DFT results

initially bare Cu(111), after adsorbing 6.1 Cl per nm², 0.66 nm² cell
functional: RPBE//r2SCAN+rVV10
remark: r2SCAN+rVV10 missed its lab check on level shifts
work function (WF): 5.12 eV
change in work function from the unmodified surface: 0.46 eV

clean TiN(100), surface Ti atom (bonded to 5 N, and to Cl of the adsorbate; 0.1 Å above the adsorbate-free surface's top heavy atom; one of 2 alike) beside reacted Cl2 (split into 2 × Cl (on Ti)), θ = 0.86 nm⁻²
functional: r2SCAN on r2SCAN+rVV10 geometries
remark: other products may be lower
ground-state Bader charge of Ti: 1.95 e
final-state Bader charge of Ti, including the core-hole charge: 1.57 e

originally pristine wurtzite-type ZnO(10$\bar{1}$0) surface carrying 8.9 H adatoms per nm², removal of one surface atom as H2O(g), 1.34 nm^2 surface supercell
functional: HSE06//r2SCAN+rVV10
remark: not checked against measurements; an upper bound
E$_{removal}$ (easiest site found, any ligands from the surface): 1.55 eV

polar Pca2₁ phase of ZrO$_2$ with 6.25 cat.% Ge, (001) epitaxial film, biaxial strain of +1%, alloy modelled by one Zr$_{30}$Ge$_2$O$_{64}$ SQS, spatially uniform switching via a tetragonal structure
functional: DFT (LDA)
remark: not checked against measurements; the tetragonal structure is distorted
barrier height for polarization switching: 22.3 meV per formula unit
energy of the polarization-reversed state with respect to the starting state, for a fixed dopant arrangement: 9.5 meV per formula unit
P$_s$ = ΔP/2 along the c axis: 44.3 μC cm⁻²

In$_2$O$_3$ with an amorphous structure, In atom (neighbours O at 2.11, 2.13, 2.16, 2.17 and 2.30 Å; H at 1.89 Å; nearest metal In at 3.16 Å; 1.89 Å from the defect) at interstitial H (charge -1; as H on metal; nearest metals In at 1.9 Å, In at 2.0 Å, In at 2.9 Å, In at 3.1 Å and In at 3.1 Å)
functional: DFT-r2SCAN
remark: such values missed their lab check, which had only other elements; a learned potential made the glass; usually not the lowest form at this charge
indium-115 quadrupolar coupling C_Q: -107 MHz
asymmetry parameter of the nuclear quadrupole interaction: 0.66

BAs [#216], intrinsic SF on (111), normal strain of +3% across the plane (positive = tensile), σ$_⊥$ held at the resulting value and its work included
functional: PBEsol on r2SCAN geometries
−eΔφ across the fault, going toward the cation face (φ = electrostatic potential): -0.038 eV

polar orthorhombic (Pca21) Hf$_{0.5}$Zr$_{0.5}$O$_2$ with Mg on 3.12% of the cation sites and compensating vacancies on 1.56% of the O sites, (111)-oriented film at -3% epitaxial strain, biaxial, one Zr$_{16}$Hf$_{15}$MgO$_{63}$ special quasirandom structure, uniform switching in which polar layers become spacers and vice versa
functional: r2SCAN+rVV10
remark: not checked against measurements
barrier height for polarization switching: 37.5 meV per formula unit
energy of the polarization-reversed state with respect to the starting state, for a fixed dopant arrangement: 29.8 meV per formula unit
P$_s$ = ΔP/2 along the c axis: 54.8 μC cm⁻²
spontaneous polarisation normal to the film surface, P$_s$,⊥: 33.1 μC cm⁻²

isolated slab with 8 metal-atom layers built from bulk P42/nmc Hf$_{0.5}$Zr$_{0.5}$O$_2$ in the (112) orientation, indexed on a 3.6 × 3.6 × 5.2 Å cell, Hf and Zr in alternate planes, with 1 × (3 O replaced by 2 N) on each face per 37 Å² cell
functional: r2SCAN+rVV10
remark: the same calculation in HSE06 missed its lab check; it may have no barrier to the lower form; only metastable; the k-mesh can miss a band edge
ionization energy (IE) from the bulk VBM to the higher of the two faces' vacuum levels: 6.30 eV
ionisation energy from the bulk band edge (face with the lower vacuum level): 6.22 eV

the reaction Al(CH3CH(CH2)CH3)2* + ScCl3* → Al(CH3CH(CH2)CH3)2Cl* + ScCl2* on Al/Sc-terminated Al3Sc(111)
functional: harmonic transition-state theory on RPBE//rev-vdW-DF2
log10 of the forward rate constant in s⁻¹ at 200 °C, per site at unit coverages: 0.4
log10 of the forward rate constant in s⁻¹ at 300 °C, per site at unit coverages: 2.6
log10 of the forward rate constant in s⁻¹ at 400 °C, per site at unit coverages: 4.1
log10 of the reverse rate coefficient in s⁻¹ per surface site at 300 °C, for unit coverages of the reacting species: 10.1

cubic BN, boron self-interstitial, charge +1, atom: N with 4 B at 1.43 to 1.63 Å, 1.4 Å from the defect
functional: r2SCAN ΔSCF
remark: such values missed their lab check
N 1s core-electron binding energy shift (ΔCEBE) relative to the pristine lattice: 0.90 eV
initial-state term of ΔE$_B$(N 1s) (defective minus perfect crystal): 0.96 eV
final-state contribution to the N 1s core-level shift relative to the perfect crystal: -0.06 eV

a Si dangling bond (backed by one Ge, one O and one Si) near the interface of HfO2/SiO2 on Si0.75Ge0.25(001) strained to Si, 0.6 Å into the Si0.75Ge0.25 from interface 1, the upper (001) face of Si0.75Ge0.25 against SiO2, total charge 0, reaction: Si-H + H′2 → Si-H′ + HH′
functional: r2SCAN+rVV10 + transition-state theory with a kT/h prefactor
remark: one path at one site in one model; more than one step, with one saddle converged; the same calculation in HSE06 missed its lab check
lg(k$_f$/s⁻¹), ZPE-corrected, at 125 °C: -9.3
lg(k$_f$/s⁻¹), ZPE-corrected, at 400 °C: 0.0
decadic logarithm of the ZPVE-corrected rate constant of the reverse reaction in s⁻¹ at 125 °C: -14.1
decadic logarithm of the ZPVE-corrected rate constant of the reverse reaction in s⁻¹ at 400 °C: -2.9

CHC(O)O* dissociation into CO$_2$* and CH* on Ru(10$\bar{1}$1)
functional: RPBE//rev-vdW-DF2
activation energy from the adsorbed reactant: 0.80 eV

the gas-phase dissociative ionization e⁻ + NBr3 → NBr2⁺ + Br + 2 e⁻
functional: PBE0-D3(BJ)//ωB97X-D3(BJ)
remark: not checked against measurements
0 K thermochemical threshold energy: 10.70 eV

gaseous H2O2, name: hydrogen peroxide
functional: binary-encounter-Bethe (BEB) theory on Hartree-Fock orbitals with an ωB97M-V threshold
remark: not checked against measurements
ionization rate constant K$_{iz}$ for Maxwellian electrons at T$_e$ = 2 eV: 3.2e-17 m³/s
ionization rate constant K$_{iz}$ for Maxwellian electrons at T$_e$ = 3 eV: 3.5e-16 m³/s
ionization rate constant K$_{iz}$ for Maxwellian electrons at T$_e$ = 5 eV: 2.9e-15 m³/s
ionization rate constant K$_{iz}$ for Maxwellian electrons at T$_e$ = 10 eV: 1.9e-14 m³/s

ZnInGaO$_4$ [#160], yttrium-for-zinc substitution, ordered structure, +1 charge state, defect concentration 1×10²⁰ cm⁻³, 300 K, RTA, electron-phonon scattering neglected
functional: PBEsol (partly with r2SCAN force constants) + T-matrix and Boltzmann transport
remark: the same calculation in r2SCAN missed its lab check on dopants that give free carriers; the defect's scattering is probably a little low; the real, disordered material conducts heat much less well
frequency up to which the spectral thermal conductivity integrates to 50% of κ$_{lat}$: 1.4 THz
phonon mean free path at 50% cumulative thermal conductivity: 210 nm

reaction Rh(hfac)(CO)2(g) → Rh(s) + 15/4 C(s) + 5/4 CF4(g) + 2 CO2(g) + HF(g), hfac: hexafluoroacetylacetonate
functional: r2SCAN+rVV10//rev-vdW-DF2
remark: this method missed its lab check, putting depositions too far uphill
ΔE$_{el}$ for the reaction: -3.26 eV
Gibbs free energy of reaction at 200 °C and 1 bar partial pressure of each gas: -5.31 eV
Gibbs free energy of reaction at 300 °C and 1 bar partial pressure of each gas: -5.71 eV
Gibbs free energy of reaction at 400 °C and 1 bar partial pressure of each gas: -6.10 eV

an isolated pair of neutral Zn and Br atoms, lowest electronic state found, relative to the separate atoms
functional: scalar-relativistic PBE0
remark: not checked against measurements
interaction energy at a separation of 2 Å: -1.269 eV
interaction energy at a separation of 2.2 Å: -1.851 eV

gas-phase reaction AlH2Cl → AlHCl + H
functional: ωB97M-V//PBE0-D3(BJ)
remark: not checked against measurements
bond dissociation enthalpy (BDE) at 298 K: 356.1 kJ mol⁻¹
Gibbs free energy of reaction at 298 K and 1 bar: 320 kJ mol⁻¹
Gibbs free energy of reaction at 500 K and 1 bar: 296 kJ mol⁻¹
Gibbs free energy of reaction at 700 K and 1 bar: 270 kJ mol⁻¹

an As dangling bond (backed by two Ga and one In) with added H near the interface of Al2O3 on In0.5Ga0.5As(110), 1.0 Å into the In0.5Ga0.5As from interface 2, the lower (110) face of In0.5Ga0.5As against Al2O3
functional: DFT-HSE06
remark: one site in one model; shallow levels aren't counted; a lower structure may be missing
stable charge state for E$_F$ from E$_V$ to E$_C$ in In$_{0.5}$Ga$_{0.5}$As: 0.00 e

C$_2$HF⁻ formation from gas-phase CHF=CH by electron attachment with loss of a neutral hydrogen atom, parent molecule: 2-fluorovinyl radical
functional: CCSD(T)//ωB97X-D3(BJ)
remark: not checked against measurements
0 K thermochemical threshold energy: 2.27 eV

SiHI2 adsorbed on Si-terminated tetragonal MoSi2(112) precovered with 16.9 Si per nm², 1.24 nm² cell
functional: rev-vdW-DF2
remark: this method missed its lab check on clean surfaces; the surface itself rearranges; the layer rearranges into a lower form than its reference; the layer has a lower arrangement that the search missed
formation energy relative to HI(g), SiH$_4$(g) and H$_2$(g): -2.69 eV

Ru$_2$Al$_3$ [#139], ruthenium-on-aluminum antisite defect, Al 2a site
functional: DFT-PBEsol
Ru defect site moment along the supercell's total magnetic moment: 1.11 Bohr magnetons

gas-phase dissociation EtCOOH⁺ → CH2C(O)OH + CH3⁺, parent molecule: propionic acid
functional: ωB97M-V//ωB97X-D3(BJ)
remark: not checked against measurements
E$_{diss}$ at 0 K: 3.18 eV

gaseous NiOF, name: fluorooxonickel
functional: binary-encounter-Bethe (BEB) theory on Hartree-Fock orbitals with an ωB97M-V threshold
remark: not checked against measurements; its ionization threshold is unsure; Hartree-Fock's electronic state may differ from DFT's
total EI cross section (12 eV): 0.00127 Å²
total EI cross section (15 eV): 0.112 Å²
total EI cross section (20 eV): 0.798 Å²
total EI cross section (30 eV): 2.20 Å²
total EI cross section (50 eV): 3.76 Å²
total EI cross section (70 eV): 4.46 Å²

aqueous conversion of [Al(C6H5O7)(OH)(H2O)2]⁻ (octahedral, singlet, ligand bound by 1 alcohol OH and 2 carboxyl O, protonated at coordinated alcohol O) to [Al(C6H5O7)(OH)(H2O)]⁻ (trigonal bipyramidal, singlet, ligand bound by 1 alcohol O and 2 carboxyl O, protonated at carboxyl O), balanced by liquid water; ligand, in any protonation state: citrate
functional: PBE0-D3(BJ)/SMD//B3LYP-D4 with no outer waters
remark: not checked against measurements
standard Gibbs energy change (ΔG°, 25 °C): 3.0 kJ mol⁻¹

dissociation of TaCl(OH) into Ta(OH) and Cl in the gas phase
functional: ωB97M-V//ωB97X-D3(BJ)
remark: not checked against measurements; a ground state's spin is unsure
BDE(0 K): 5.02 eV

tetragonal (P42/nmc) phase of Hf$_{0.5}$Zr$_{0.5}$O$_2$ doped with Sc on 6.25% of cation sites, with 1.56% of the O sites vacant for charge compensation, fully relaxed, single Hf$_{15}$Zr$_{15}$Sc$_2$O$_{63}$ SQS
functional: DFT-r2SCAN
remark: not checked against measurements
calculated band gap (counting any defect levels): 4.6 eV

near-interface oxygen vacancy in a-HfO$_2$/a-SiO$_2$, layer: amorphous HfO$_2$, distance from interface 1: 2.7 Å, bonded atoms: 3 Hf
functional: HISS
remark: one site in one model; shallow levels aren't counted; includes a wider rearrangement of the stack; a lower structure may be missing
most stable defect charge state with the Fermi energy at the amorphous HfO$_2$ valence-band edge: 2 e
equilibrium defect charge in the n-type limit, E$_F$ = E$_C$ of amorphous HfO$_2$: 0.00 e

N3≡Si• dangling bond near the Si$_3$N$_4$/GaN(1$\bar{1}$00) interface, 5.0 Å into the amorphous Si3N4 from interface 2, total charge 0, reaction: Si• + H2 → Si-H + H
functional: DFT-r2SCAN
remark: one path at one site in one model; the released atom ends up bonded, not free; an end point may not be fully relaxed; the bonds that change differ from those named; more than one step, with one saddle converged; not checked against measurements
forward activation energy: 0.41 eV

H interstitial in amorphous In-Zn-O (In:Zn = 1:3), charge state +1, H forms a hydroxyl on an O with three Zn neighbours (2.01, 2.01, 2.04 Å), nearest other O 2.02 Å from H
functional: DFT-r2SCAN
remark: a learned potential made the glass; this method's wavenumbers just missed their lab check
harmonic O-H stretching frequency: 3591 cm^-1
O-H bond length: 0.971 Å
net Bader charge of H: 0.57 e

reaction C6H6* → cyclo[CCHCHCHCHCH]* + H* on Si-terminated C54-TiSi2(111)
functional: rev-vdW-DF2
C-H separation at the saddle point for the dissociating bond: 1.50 Å
imaginary frequency of the transition state (magnitude, rigid slab): 976 cm^-1
q$_{Bader}$(ads) at the TS: -0.59 e
ZPE difference between transition state and initial state: -0.18 eV

amorphous Al$_2$O$_3$ with 7.2 OH per 100 Å² of surface, reaction Mo(CO)6 → Mo(CO)5* + CO at a full inhibitor layer of aniline (bound by aniline + OH* → C6H6N* + H2O; 4.5 per nm²), simulation cell cross-section 1.11 nm²
functional: r2SCAN+rVV10
remark: not checked against measurements; from a constrained structure, not a true saddle; one patch of a glass that a learned potential made; the slab has a lower form
ΔE‡ relative to the separated reactants: 7.19 eV
activation barrier from the adsorbed state: 7.54 eV